formula, symmetry, system, functional, result
CdMn2Br6, "P-31m, no. 162", "two-dimensional crystal, 2 layers", LAK, highest spin magnetic moment among all atomic sites 4.520 Bohr magnetons
PtAu4Ag, Cmmm, -, r²SCAN, lattice parameter a 4.170 Å; length of lattice vector b 11.94 Å; unit-cell edge length c 4.109 Å
Sc6SbS4, P21/m, "Pb substituting for Sb, 1 in 4", r²SCAN, lattice parameter a 3.780 Å; length of lattice vector b 18.68 Å; unit-cell edge length c 6.348 Å; ⟨d⟩ from the doped site to its 8 NNs 3.061 Å; ΔV_atom/V_atom 0.399 %
1T-TaS2, "P-3m1, no. 164", "Ru_Ta, 11.1% Ru", HSE06, DOS near EF (about ±0.4 eV) 0.315 states/eV per atom